Simulation summary

At the r2SCAN+rVV10 level, the indium tin sulfide In6SnS8 [Fm-3m] shows a bulk modulus of 68 GPa. At the r2SCAN+D4 level, Se2Te4Zr3 [C2/m] (remark: only rough, in a semimetal) shows a second-largest principal plasma energy ħω_p as a fraction of the largest of 0.76.